Simulation summary

formula	case	theory	remark	⁶⁷Zn NMR quadrupolar coupling parameter C_Q [MHz]
amorphous InGaZnO4 with a low mass density of 4.75 g cm⁻³	Zn atom (bonded to 5 O; 2.93 Å from the defect) at interstitial H (charge -1; as a hydroxyl; nearest metals Zn at 2.4 Å, In at 2.5 Å, Zn at 2.5 Å, Zn at 2.9 Å and Ga at 3.1 Å)	HSE06 on r2SCAN geometries	such values missed their lab check; a learned potential made the glass; metals trap two of the electrons, and in HSE06 such forms are almost never as stable as charge +1	-22.6